First-principles data

gas-phase reaction NbCl5 → NbCl4 + Cl
functional: a collision-limit estimate on r2SCAN-D4//PBE0-D3(BJ)
remark: not checked against measurements
log10 of an upper bound on the high-pressure rate constant in s⁻¹ (200 °C): -16.0
log10 of an upper bound on the high-pressure rate constant in s⁻¹ (300 °C): -10.2
log10 of an upper bound on the high-pressure rate constant in s⁻¹ (400 °C): -6.1

borophosphosilicate glass with a 3:2:14 molar ratio of boron to phosphorus to silicon (model composition Si28B6P4O75), reaction B-O + HF → B-F + H-O of one molecule with one B-O bond, for cleavage of an individual 1.36 Å B–O bond chosen for a low-lying transition state, target B bearing 3 O, departing O shared by 1 B and 1 Si, bridging angle 139°
functional: transition-state theory on r2SCAN+rVV10
remark: not checked against measurements; the glass is a bond-switching model; the attacked bond doesn't fully break; no tunnelling or back reaction
log10 of the prefactor in s⁻¹ (including the zero-point term, 25 °C): 13.9
log10 of the rate constant in s⁻¹ (once the molecule is beside the bond, 400 °C): 5.5
log10 of the rate per bond in s⁻¹ (in equilibrium with the gas at 1 bar, 400 °C): 1.8
log10 of the prefactor in s⁻¹ (including the zero-point term, 400 °C): 13.0
log10 of the rate constant in s⁻¹ (once the molecule is beside the bond, 900 °C): 8.4
log10 of the rate per bond in s⁻¹ (in equilibrium with the gas at 1 bar, 900 °C): 3.4

bare Cu(111), N atom (bonded to N and C, and to Cu of the surface) of intact adsorbed benzotriazole, coverage 1.14 per nm²
functional: PBEsol ΔSCF on r2SCAN+rVV10 geometries
remark: not checked against measurements
core-level N 1s binding-energy shift (relative to N bonded to N and C in gaseous benzotriazole, after adding the adsorbate-free surface's work function): -0.78 eV

reaction CF3CHFCF3(g) + e⁻ → CF3CHCF3(g) + F⁻(g), parent molecule: 1,1,1,2,3,3,3-heptafluoropropane
functional: B2GP-PLYP-D3(BJ)//ωB97X-D3(BJ)
remark: not checked against measurements
thermochemical threshold energy at 0 K: 1.19 eV